Simulation summary

[r²SCAN] Si (Fd-3m), Bi on Si's site at the perfect screw dislocation, Burgers vector 1/2⟨110⟩, line along ⟨110⟩, core structure: glide set, reconstructed with a double period, one defect per 15.4 Å of line (remark: this method missed its lab check): defect–dislocation binding energy for q = +1, positive for attraction = 0.41 eV
[LAK on r2SCAN geometries] amorphous In-Ga-Zn-O (In:Ga:Zn = 1:3:2), O atom (bonded to 1 In, 1 Ga and 1 Zn at 1.86 to 2.13 Å), defect-free, melt-quenched sample 6 (remark: such values missed their lab check; a learned potential made the glass; the sign means little, as η is near 1): nuclear quadrupole coupling constant C_Q of ¹⁷O = 4.11 MHz
[r²SCAN] Cl substituting for Si at the coincidence interface of B20 CoSi(001) with TiN(001), one impurity atom per 0.77 nm², near-coincidence match of 4:9 surface cells, in-plane rotation 0°, misfit accommodated by straining TiN -2.4% and -2.4% (remark: this method missed its lab check; an idealized interface, with no sites tried inside the TiN; r2SCAN probably overstates its magnetism; the host has moments that may be an artifact; the interface was relaxed in a higher electronic state): Rice-Wang change in cleavage work per impurity atom (negative when embrittling), impurity left on the TiN side of the cleaved interface = -2.01 eV, W_sep(segregated) − W_sep(clean) per unit area, solute on the TiN fracture surface = -0.42 J m-2
[ωB97M-V//r2SCAN+rVV10] GaF3(01-12) at its sixfold site, reaction Ga* + 3 F* + 2 Ga(NMe2)3(g) → Ga vacancy + 3 GaF(NMe2)2(g) at a top Ga atom (originally bonded to 6 F), 2.01 nm² cell (remark: r2SCAN+rVV10 missed its lab check on which materials etch): overall reaction energy per removed atom = 3.71 eV